Relaxed structures from a DFT study of Al(CH3)Cl2 adsorbed on Co(0001)

They can include metastable forms and reference structures, such as a clean host or a free molecule. Learned potentials proposed many of the starting structures, and made any amorphous part.

A slab (AlCCl2Co64H3, net moment 103.5 μB), relaxed in rev-vdW-DF2 with the first 32 atoms held:
71
Lattice="9.913 0 0 -4.9565 8.5849 0 0 0 25" pbc="T T F"
Co 0 1.431 6
Co 2.478 1.431 6
Co 4.957 1.431 6
Co 7.435 1.431 6
Co -1.239 3.577 6
Co 1.239 3.577 6
Co 3.717 3.577 6
Co 6.196 3.577 6
Co -2.478 5.723 6
Co 0 5.723 6
Co 2.478 5.723 6
Co 4.957 5.723 6
Co -3.717 7.87 6
Co -1.239 7.87 6
Co 1.239 7.87 6
Co 3.717 7.87 6
Co 1.239 0.715 8.001
Co 3.717 0.715 8.001
Co 6.196 0.715 8.001
Co 8.674 0.715 8.001
Co 0 2.862 8.001
Co 2.478 2.862 8.001
Co 4.957 2.862 8.001
Co 7.435 2.862 8.001
Co -1.239 5.008 8.001
Co 1.239 5.008 8.001
Co 3.717 5.008 8.001
Co 6.196 5.008 8.001
Co -2.478 7.154 8.001
Co 0 7.154 8.001
Co 2.478 7.154 8.001
Co 4.957 7.154 8.001
Co 2.477 1.421 10.04
Co 4.969 1.43 10.035
Co 7.448 1.425 10.043
Co -1.234 3.57 10.032
Co 1.248 3.571 10.032
Co 3.724 3.561 10.013
Co 6.197 3.582 10.048
Co -2.481 5.711 10.042
Co 0.004 5.718 10.036
Co 2.479 5.725 10.008
Co -1.229 7.867 10.032
Co 1.247 7.87 10.038
Co 0.007 1.419 10.059
Co 4.975 5.723 10.062
Co -3.713 7.869 10.052
Co 3.725 7.868 10.052
Co 3.688 4.977 11.931
Co 1.272 0.722 12.024
Co 3.734 0.716 11.972
Co 6.195 0.709 11.976
Co 8.655 0.72 12.027
Co 0.014 2.886 11.962
Co 2.49 2.87 11.973
Co 4.944 2.862 11.975
Co 7.441 2.851 11.962
Co -1.212 5.007 11.966
Co 1.257 5.005 11.974
Co -2.436 7.15 11.956
Co 2.463 7.121 11.968
Co 4.949 7.146 12.023
Co 0.013 7.152 11.975
Co 6.221 4.999 12.062
Cl 0.029 0.023 13.879
Al 4.47 5.59 14.06
Cl 6.627 5.009 14.471
H 2.603 6.433 15.588
C 3.526 5.857 15.75
H 3.249 4.881 16.178
H 4.157 6.387 16.478

A slab (AlCCl2Co64H3, net moment 103.2 μB), relaxed in rev-vdW-DF2 with the first 32 atoms held:
71
Lattice="9.913 0 0 -4.9565 8.5849 0 0 0 25" pbc="T T F"
Co 0 1.431 6
Co 2.478 1.431 6
Co 4.957 1.431 6
Co 7.435 1.431 6
Co -1.239 3.577 6
Co 1.239 3.577 6
Co 3.717 3.577 6
Co 6.196 3.577 6
Co -2.478 5.723 6
Co 0 5.723 6
Co 2.478 5.723 6
Co 4.957 5.723 6
Co -3.717 7.87 6
Co -1.239 7.87 6
Co 1.239 7.87 6
Co 3.717 7.87 6
Co 1.239 0.715 8.001
Co 3.717 0.715 8.001
Co 6.196 0.715 8.001
Co 8.674 0.715 8.001
Co 0 2.862 8.001
Co 2.478 2.862 8.001
Co 4.957 2.862 8.001
Co 7.435 2.862 8.001
Co -1.239 5.008 8.001
Co 1.239 5.008 8.001
Co 3.717 5.008 8.001
Co 6.196 5.008 8.001
Co -2.478 7.154 8.001
Co 0 7.154 8.001
Co 2.478 7.154 8.001
Co 4.957 7.154 8.001
Co 2.475 1.424 10.035
Co 4.97 1.425 10.037
Co -1.235 3.568 10.026
Co 1.244 3.567 10.017
Co 3.72 3.565 10.013
Co 6.197 3.571 10.027
Co -2.473 5.728 10.041
Co 0 5.722 10.015
Co 2.481 5.731 10.025
Co 4.965 5.731 10.019
Co -1.24 7.867 10.039
Co 0.001 1.417 10.05
Co 7.439 1.42 10.054
Co -3.711 7.871 10.062
Co 1.253 7.871 10.057
Co 3.723 7.862 10.073
Co 1.21 5.007 11.949
Co 3.747 5.007 11.938
Co 3.735 0.738 11.956
Co 6.17 0.724 12.023
Co 8.668 0.744 12.009
Co 1.248 0.758 12.029
Co 0.019 2.884 11.975
Co 2.48 2.868 11.978
Co 4.934 2.882 11.979
Co 7.439 2.893 11.958
Co -1.226 5 11.966
Co 6.196 4.979 11.958
Co -2.438 7.133 12.03
Co -0.013 7.127 11.957
Co 4.963 7.111 12.015
Co 2.475 7.102 12.062
Cl -3.691 7.872 13.845
Cl 7.419 0.047 13.857
Al 2.482 4.455 13.898
C 2.521 4.49 15.851
H 3.034 3.598 16.243
H 3.058 5.383 16.206
H 1.501 4.512 16.261

A slab (AlCCl2Co64H3, net moment 103.2 μB), relaxed in rev-vdW-DF2 with the first 32 atoms held:
71
Lattice="9.913 0 0 -4.9565 8.5849 0 0 0 25" pbc="T T F"
Co 0 1.431 6
Co 2.478 1.431 6
Co 4.957 1.431 6
Co 7.435 1.431 6
Co -1.239 3.577 6
Co 1.239 3.577 6
Co 3.717 3.577 6
Co 6.196 3.577 6
Co -2.478 5.723 6
Co 0 5.723 6
Co 2.478 5.723 6
Co 4.957 5.723 6
Co -3.717 7.87 6
Co -1.239 7.87 6
Co 1.239 7.87 6
Co 3.717 7.87 6
Co 1.239 0.715 8.001
Co 3.717 0.715 8.001
Co 6.196 0.715 8.001
Co 8.674 0.715 8.001
Co 0 2.862 8.001
Co 2.478 2.862 8.001
Co 4.957 2.862 8.001
Co 7.435 2.862 8.001
Co -1.239 5.008 8.001
Co 1.239 5.008 8.001
Co 3.717 5.008 8.001
Co 6.196 5.008 8.001
Co -2.478 7.154 8.001
Co 0 7.154 8.001
Co 2.478 7.154 8.001
Co 4.957 7.154 8.001
Co 4.956 1.429 10.039
Co 3.714 3.571 10.036
Co 6.209 3.571 10.037
Co -2.477 5.717 10.027
Co 0.004 5.715 10.026
Co 2.483 5.713 10.017
Co 4.959 5.711 10.013
Co -3.709 7.877 10.019
Co -1.234 7.875 10.041
Co 1.239 7.869 10.015
Co 3.721 7.877 10.026
Co 0.005 1.423 10.074
Co 2.485 1.433 10.062
Co 7.448 1.432 10.057
Co -1.235 3.566 10.054
Co 1.24 3.564 10.05
Co 2.448 7.154 11.947
Co 4.986 7.153 11.939
Co 1.246 0.672 12.015
Co 3.757 0.694 12.03
Co 6.182 0.689 11.957
Co -0.007 2.89 12.009
Co 2.487 2.905 12.029
Co 4.973 2.885 11.956
Co 7.409 2.87 12.023
Co -1.234 5.039 11.958
Co 1.258 5.03 11.975
Co 3.719 5.016 11.98
Co 6.174 5.028 11.978
Co -2.478 7.125 11.958
Co 0.013 7.147 11.966
Co 8.671 0.663 12.063
Cl 2.505 1.435 13.845
Cl -1.255 2.194 13.857
Al 3.716 6.618 13.898
C 3.743 6.663 15.85
H 4.771 6.79 16.219
H 3.135 7.502 16.222
H 3.336 5.729 16.267

A slab (AlCCl2Co64H3, net moment 103.8 μB), relaxed in rev-vdW-DF2 with the first 32 atoms held:
71
Lattice="9.913 0 0 -4.9565 8.5849 0 0 0 25" pbc="T T F"
Co 0 1.431 6
Co 2.478 1.431 6
Co 4.957 1.431 6
Co 7.435 1.431 6
Co -1.239 3.577 6
Co 1.239 3.577 6
Co 3.717 3.577 6
Co 6.196 3.577 6
Co -2.478 5.723 6
Co 0 5.723 6
Co 2.478 5.723 6
Co 4.957 5.723 6
Co -3.717 7.87 6
Co -1.239 7.87 6
Co 1.239 7.87 6
Co 3.717 7.87 6
Co 1.239 0.715 8.001
Co 3.717 0.715 8.001
Co 6.196 0.715 8.001
Co 8.674 0.715 8.001
Co 0 2.862 8.001
Co 2.478 2.862 8.001
Co 4.957 2.862 8.001
Co 7.435 2.862 8.001
Co -1.239 5.008 8.001
Co 1.239 5.008 8.001
Co 3.717 5.008 8.001
Co 6.196 5.008 8.001
Co -2.478 7.154 8.001
Co 0 7.154 8.001
Co 2.478 7.154 8.001
Co 4.957 7.154 8.001
Co 0.001 1.426 10.031
Co 2.488 1.424 10.044
Co 4.957 1.421 10.039
Co 7.441 1.438 10.038
Co 1.24 3.575 10.029
Co 3.72 3.569 10.018
Co 2.477 5.725 10.018
Co 4.967 5.714 10.028
Co -3.705 7.864 10.023
Co 1.236 7.862 10.035
Co 3.714 7.869 10.016
Co -1.242 3.576 10.054
Co 6.208 3.579 10.057
Co -2.478 5.722 10.075
Co -0.005 5.72 10.051
Co -1.231 7.864 10.064
Co 4.967 7.173 11.945
Co 1.213 0.725 11.965
Co 6.225 0.714 11.957
Co 8.682 0.684 11.982
Co 3.72 0.754 12.03
Co 0.033 2.846 11.961
Co 7.433 2.832 12.024
Co 2.48 2.869 11.972
Co 4.929 2.859 11.958
Co -1.213 4.981 12.009
Co 1.272 5.01 11.978
Co 3.703 4.979 11.951
Co 0.046 7.136 12.033
Co -2.514 7.178 12.016
Co 2.487 7.15 11.979
Co 6.151 5.025 12.062
Cl -1.219 7.88 13.845
Cl -2.446 4.258 13.858
Al 3.836 6.357 13.906
C 3.882 6.347 15.859
H 4.272 5.386 16.228
H 4.53 7.152 16.235
H 2.872 6.492 16.271

A slab (AlCCl2Co64H3, net moment 103.5 μB), relaxed in rev-vdW-DF2 with the first 32 atoms held:
71
Lattice="9.913 0 0 -4.9565 8.5849 0 0 0 25" pbc="T T F"
Co 0 1.431 6
Co 2.478 1.431 6
Co 4.957 1.431 6
Co 7.435 1.431 6
Co -1.239 3.577 6
Co 1.239 3.577 6
Co 3.717 3.577 6
Co 6.196 3.577 6
Co -2.478 5.723 6
Co 0 5.723 6
Co 2.478 5.723 6
Co 4.957 5.723 6
Co -3.717 7.87 6
Co -1.239 7.87 6
Co 1.239 7.87 6
Co 3.717 7.87 6
Co 1.239 0.715 8.001
Co 3.717 0.715 8.001
Co 6.196 0.715 8.001
Co 8.674 0.715 8.001
Co 0 2.862 8.001
Co 2.478 2.862 8.001
Co 4.957 2.862 8.001
Co 7.435 2.862 8.001
Co -1.239 5.008 8.001
Co 1.239 5.008 8.001
Co 3.717 5.008 8.001
Co 6.196 5.008 8.001
Co -2.478 7.154 8.001
Co 0 7.154 8.001
Co 2.478 7.154 8.001
Co 4.957 7.154 8.001
Co 2.488 1.434 10.043
Co 4.958 1.438 10.028
Co 7.443 1.426 10.023
Co -1.227 3.573 10.038
Co -2.478 5.717 10.036
Co 0.016 5.709 10.029
Co 2.479 5.702 10.037
Co -3.711 7.867 10.026
Co -1.241 7.872 10.011
Co 1.24 7.867 10.027
Co 3.728 7.871 10.011
Co 0.003 1.438 10.051
Co 1.243 3.577 10.074
Co 3.722 3.57 10.066
Co 6.197 3.578 10.055
Co 4.961 5.715 10.053
Co -0.03 7.154 11.948
Co 2.503 7.16 11.941
Co 1.243 0.685 11.963
Co 3.739 0.696 11.979
Co 6.203 0.719 11.972
Co 8.655 0.698 11.989
Co -0.038 2.846 12.032
Co 2.483 2.826 12.016
Co 4.971 2.827 12.027
Co 7.454 2.831 11.956
Co -1.252 5.026 11.958
Co 3.725 5.042 12.011
Co 6.225 5.019 12.023
Co -2.467 7.164 11.966
Co 4.947 7.187 11.957
Co 1.233 5.074 12.073
Cl 4.973 4.299 13.847
Cl 1.23 3.527 13.857
Al 1.235 7.752 13.895
C 1.248 7.711 15.848
H 0.438 7.069 16.225
H 2.206 7.315 16.218
H 6.065 0.137 16.259

A slab (AlCCl2Co64H3, net moment 103.8 μB), relaxed in rev-vdW-DF2 with the first 32 atoms held:
71
Lattice="9.913 0 0 -4.9565 8.5849 0 0 0 25" pbc="T T F"
Co 0 1.431 6
Co 2.478 1.431 6
Co 4.957 1.431 6
Co 7.435 1.431 6
Co -1.239 3.577 6
Co 1.239 3.577 6
Co 3.717 3.577 6
Co 6.196 3.577 6
Co -2.478 5.723 6
Co 0 5.723 6
Co 2.478 5.723 6
Co 4.957 5.723 6
Co -3.717 7.87 6
Co -1.239 7.87 6
Co 1.239 7.87 6
Co 3.717 7.87 6
Co 1.239 0.715 8.001
Co 3.717 0.715 8.001
Co 6.196 0.715 8.001
Co 8.674 0.715 8.001
Co 0 2.862 8.001
Co 2.478 2.862 8.001
Co 4.957 2.862 8.001
Co 7.435 2.862 8.001
Co -1.239 5.008 8.001
Co 1.239 5.008 8.001
Co 3.717 5.008 8.001
Co 6.196 5.008 8.001
Co -2.478 7.154 8.001
Co 0 7.154 8.001
Co 2.478 7.154 8.001
Co 4.957 7.154 8.001
Co 0.002 1.429 10.036
Co 2.482 1.429 10.034
Co 4.974 1.421 10.044
Co 7.434 1.416 10.048
Co -1.233 3.579 10.042
Co 1.242 3.571 10.04
Co 3.726 3.571 10.038
Co 6.205 3.573 10.032
Co 2.482 5.71 10.009
Co 4.964 5.722 10.034
Co -3.704 7.861 10.043
Co 3.735 7.873 10.015
Co -2.465 5.723 10.059
Co 0.004 5.717 10.052
Co -1.235 7.861 10.051
Co 1.238 7.873 10.06
Co 2.524 7.136 11.931
Co 1.233 0.722 11.975
Co 3.703 0.745 11.957
Co 8.683 0.698 11.978
Co 0.011 2.857 11.976
Co 2.478 2.867 11.978
Co 4.949 2.876 11.966
Co 7.444 2.864 11.96
Co -1.229 4.982 12.028
Co 1.28 5.003 11.971
Co 3.714 5.015 11.977
Co 6.171 5 11.963
Co 0.018 7.139 12.019
Co -2.497 7.172 12.024
Co 4.946 7.154 11.977
Co 6.194 0.734 12.066
Cl -1.274 6.454 13.881
Al 1.608 7.493 14.065
Cl 5.958 1.059 14.474
H 1.792 5.454 15.59
C 1.843 6.54 15.754
H 2.832 6.775 16.178
H 1.074 6.829 16.485

A slab (AlCCl2Co64H3, net moment 103.7 μB), relaxed in rev-vdW-DF2 with the first 32 atoms held:
71
Lattice="9.913 0 0 -4.9565 8.5849 0 0 0 25" pbc="T T F"
Co 0 1.431 6
Co 2.478 1.431 6
Co 4.957 1.431 6
Co 7.435 1.431 6
Co -1.239 3.577 6
Co 1.239 3.577 6
Co 3.717 3.577 6
Co 6.196 3.577 6
Co -2.478 5.723 6
Co 0 5.723 6
Co 2.478 5.723 6
Co 4.957 5.723 6
Co -3.717 7.87 6
Co -1.239 7.87 6
Co 1.239 7.87 6
Co 3.717 7.87 6
Co 1.239 0.715 8.001
Co 3.717 0.715 8.001
Co 6.196 0.715 8.001
Co 8.674 0.715 8.001
Co 0 2.862 8.001
Co 2.478 2.862 8.001
Co 4.957 2.862 8.001
Co 7.435 2.862 8.001
Co -1.239 5.008 8.001
Co 1.239 5.008 8.001
Co 3.717 5.008 8.001
Co 6.196 5.008 8.001
Co -2.478 7.154 8.001
Co 0 7.154 8.001
Co 2.478 7.154 8.001
Co 4.957 7.154 8.001
Co 0.005 1.426 10.039
Co 2.488 1.433 10.042
Co 4.967 1.433 10.039
Co 7.44 1.425 10.034
Co -1.228 3.576 10.036
Co 1.258 3.568 10.037
Co -2.48 5.714 10.04
Co -0.006 5.723 10.007
Co 2.501 5.714 10.033
Co -3.711 7.866 10.036
Co -1.232 7.867 10.033
Co 1.245 7.861 10.035
Co 3.719 7.865 10.036
Co 3.717 3.567 10.079
Co 6.198 3.576 10.055
Co 4.965 5.71 10.056
Co 1.21 5.04 11.925
Co 1.234 0.696 11.973
Co 3.734 0.698 11.964
Co 6.213 0.695 11.971
Co 8.672 0.707 11.975
Co 2.442 2.823 12.033
Co 4.989 2.83 12.017
Co 7.468 2.842 11.964
Co -0.01 2.874 11.979
Co -1.218 5.01 11.972
Co 3.703 5.023 12.043
Co 6.225 5.023 12.019
Co 0.007 7.144 11.978
Co 2.477 7.143 11.993
Co -2.47 7.153 11.969
Co 4.951 7.176 11.967
Cl 5.032 4.298 13.885
Al 2.083 4.61 14.06
Cl 2.142 2.348 14.41
H 2.258 6.6 15.646
C 2.063 5.526 15.783
H 1.076 5.415 16.26
H 2.822 5.109 16.461
